DFT results

## monoclinic Mg2GaAl2 [P2/m, No. 10]
PBEsol results
density of states within about 0.2 eV of the Fermi energy: 0.370 states/eV per atom

## monoclinic SrPtP6 [C2/m, No. 12]
r2SCAN results
volume: 21.8 Å³ per atom

## orthorhombic Ca2Cu2Zn [Immm, No. 71]
MACE-MPA-0 (machine-learned potential) results
K0: 42 GPa

## Pt4CoAl5 [P4/mmm], +3% shear strain between [001] and [100]
v2-sregTM results
density of states within about 0.2 eV of the Fermi energy: 0.336 states/eV per atom
DOS spin polarization near EF: 7.43 %
maximum local spin moment: 0.871 μ_B